Calculated properties

Calculations on a neutral O vacancy (next to 1 Nb) in Ba2FeNbO6 (space group Amm2) (30-atom cell) with PBE (remark: not the ground state) yield a density of states within about 0.4 eV of the Fermi level of 0.218 states/eV per atom, a spin polarisation near the Fermi level of -65.99 %, a net spin moment of the cell of 11.21 μB and a largest spin moment on one atom of 3.348 μB.
Calculations on a (010)-oriented surface of ordered Ge0.5SiSn0.5C (space group Cm) (5.2 Å film) with PBEsol yield a work function of 5.0 eV.
Calculations on a substitutional Cd impurity at the Li site in ilmenite lithium niobate (1 in 8) with LDA (remark: doubtful: it includes the strain energy of another functional's geometry) yield a substitution energy of 3.6 eV.
Calculations on a sheet of TaMoS4 (space group Pm) (1 layer) with optB88-vdW (remark: doubtful: the average over energy may be far from the value at the Fermi level itself, and can even change the other way) yield a density of states within about 0.2 eV of the Fermi level of 0.433 states/eV per atom.
Calculations on SnSi5GeC5 (space group Pm) with LDA yield a density of states within about 0.4 eV of the Fermi level of 0.080 states/eV per atom.
Calculations on a two-dimensional (2D) nanosheet of BiSb5Te9 (space group Cm) (1 layer) with PBE+D3(BJ) yield a hole mass (harmonic mean over directions) of 0.483 m_e.
Calculations on the (010) surface of YAlGe (space group Cmcm) (20.6 Å film) with PBEsol yield a surface energy of 1.4 J/m².
With PET-OMat-S (machine-learned potential), we obtain for IrCo2Ni (space group P2_1/m) a bulk modulus of 202 GPa.
With PBE+D3(BJ), we obtain for a substitutional As impurity at the S site (site 1 of 3) in ordered W0.5Mo0.5S1.5Te0.5 (space group P-6m2) (1 in 18) a substitution energy of 1.7 eV.
Calculations on a neutral O vacancy (5-fold site) in LaYAl2O6 (space group R32) (40-atom cell) with PBE yield a largest shift of a host atom of 0.259 Å.
Calculations on ordered In0.5Ga0.5AlS3 (space group Cm) with PBEsol yield a mean distance from In to its 4 nearest neighbours of 2.560 Å.
Calculations on a (0001)-oriented surface of hexagonal lanthana (6.2 Å film) with PBE yield an ionization potential of 5.6 eV.